Simulation summary

Within r²SCAN, Y₄Ru₃In intermetallic in P4/mmm (keeping the Sc₄Ru₃In lattice) is found to have a density of states within about 0.2 eV of the Fermi level of 0.489 states/eV per atom. SiC₃O₈ in C2 was studied in HSE, where its computed band gap equals 8.90 eV. TaNbV intermetallic in Imma was studied in r²SCAN, where its volume equals 16.7 Å³/atom. Within vdW-DF2, Ag₂CdGeSe₃Te in Cm is found to have a shear modulus (Hill average) of 10.58 GPa, a Young's modulus (Hill average) of 28.80 GPa, a Poisson's ratio (Hill average) of 0.361, a longitudinal speed of sound in a polycrystal of 3.111 km/s, a transverse speed of sound in a polycrystal of 1.450 km/s and an elastic Debye temperature of 153.8 K. Within vdW-DF, Cd3ZnS3Te in R3m is found to have a formation energy of -0.76 eV/atom. Within GGA-PBEsol, Ca₂RuZn₃ intermetallic in R3̄m (remark: without LO-TO splitting) is found to have a highest zone-center phonon frequency of 220 cm-1. D022 VNi₃ ((001) plane strained biaxially by +1.5%, remaining dimensions unchanged) was studied in HSE, where its lowest optical phonon at the zone centre (negative if imaginary) equals 179.8 cm⁻¹. Zn₂GeSiN₄ in I4̄ was studied in DD-RSH-CAM, where its computed band gap equals 4.57 eV. Within PET-MAD-S 1.6 (machine-learned potential), Ti2Rh6B in Fm-3m is found to have a volume of 13.4 Å³/atom. B6As3PSb2 in P1 was studied in r²SCAN, where its static dielectric constant equals 10.2. Within r²SCAN, beta-Sn in I41/amd (-1.2% uniaxial strain along [100]) is found to have a lowest optical phonon at the zone centre (negative if imaginary) of 47.17 cm⁻¹, an electron-phonon coupling constant λ of 0.793 and an electrons' mean free path at 300 K of 8.649 nm. As measured, unstrained Sn (I41/amd) has an electron–phonon coupling constant of 0.7 (crystalline state). Within AM05, Mg4BiSbN6 in Cm (remark: doubtful: it includes the strain energy of another functional's geometry) is found to have an energy of mixing from Mg2SbN3 and Mg2BiN3 in the Cmc21 structure of 1.900 meV/atom. YScO₂S in P4mm was studied in LMBJ (remark: doubtful), where its hole mass (harmonic mean over directions) equals 1.159 m_e. Within GGA-PBEsol, HfTiRuPtSb2 in Cc (+2.4% uniaxial strain along [010], other dimensions held) is found to have an energy relative to the unstrained cell of 8.329 meV/atom and a uniaxial stress, positive in tension of 5.492 GPa. the lithium lanthanum selenide LiLaSe₂ in P3̄m1 was studied in r²SCAN, where its mean electron effective mass equals 0.72 m_e. FrK₂I₂Br in Cm was studied in DD-r2SCANH, where its computed band gap equals 6.28 eV.